DFT results

| compound | case | method | remark | E_seg at the most favorable segregation site, relative to a substitutional site in bulk Mo (negative if bound) [eV] |
|---|---|---|---|---|
| bcc Mo Σ5 (210)[001] symmetrical tilt grain boundary with Br impurity | one solute atom per 0.89 nm² | r²SCAN | this method missed its lab check | -2.13 |